Simulation summary

Task: estimate the DFT-r2SCAN result for a neutral H interstitial in LaRh2ZnSi [P4/nmm] (30-atom cell).
Answer: electronic density of states near the Fermi level (within about 0.4 eV) 0.409 states/eV per atom

Task: estimate the HSE12 result for Ta₄GaB [P4/mcc].
Answer: electronic density of states near the Fermi level (within about 0.4 eV) 0.351 states/eV per atom